Simulation summary

Q: What does r2SCAN meta-GGA give for Ca3Ag2 (space group P4/mbm)?
A: The elastic shear modulus is 13.5 GPa, the E is 35.9 GPa, the Poisson's ratio ν is 0.33, the density is 3.87 g/cc, the bulk modulus (K) is 34.3 GPa and the universal elastic anisotropy index is 0.62.

Task: estimate the r²SCAN+rVV10 result for Si2Te3 (space group P-31m).
Answer: elastic shear modulus 14.5 GPa, E 37.8 GPa, Poisson's ratio ν 0.30, density 5.15 g/cc, bulk modulus (K) 27.5 GPa and universal elastic anisotropy index 4.0
In the lab, Si2Te3 (hexagonal, P-31c) shows a density of 4.5 g/cm³.

Q: What does r2SCAN meta-GGA give for La2RuIr3Si4 (space group P-4m2)?
A: The elastic shear modulus is 103 GPa, the E is 252 GPa, the Poisson's ratio ν is 0.22, the density is 10 g/cc, the bulk modulus (K) is 144 GPa and the universal elastic anisotropy index is 0.37.

Q: What does r²SCAN+rVV10 give for BeGeSb2 (space group I-42d)?
A: The elastic shear modulus is 41.7 GPa, the E is 101 GPa, the Poisson's ratio ν is 0.22, the density is 5.38 g/cc, the bulk modulus (K) is 59.9 GPa and the universal elastic anisotropy index is 0.32.

Q: What does r2SCAN meta-GGA give for intermetallic Ni5Zn (space group Cmmm)?
A: The elastic shear modulus is 87.8 GPa, the E is 230 GPa, the Poisson's ratio ν is 0.31, the density is 9.16 g/cc, the bulk modulus (K) is 198 GPa and the universal elastic anisotropy index is 1.2.

Q: What does r²SCAN+rVV10 give for BiLa4SbTe2 (space group P2/m)?
A: The elastic shear modulus is 30.9 GPa, the E is 78.6 GPa, the Poisson's ratio ν is 0.27, the density is 6.83 g/cc, the bulk modulus (K) is 57.6 GPa and the universal elastic anisotropy index is 2.4.

Q: What does r2SCAN meta-GGA give for Mg4N12OP6 (space group I-43m)?
A: The elastic shear modulus is 87.4 GPa, the E is 221 GPa, the Poisson's ratio ν is 0.26, the density is 2.93 g/cc, the bulk modulus (K) is 155 GPa and the universal elastic anisotropy index is 0.15.

Q: What does r2SCAN meta-GGA give for the scandium zinc nitride Sc3ZnN (space group R-3c)?
A: The elastic shear modulus is 76.8 GPa, the E is 187 GPa, the Poisson's ratio ν is 0.22, the density is 4.25 g/cc, the universal elastic anisotropy index is 0.04 and the K/μ is 1.45.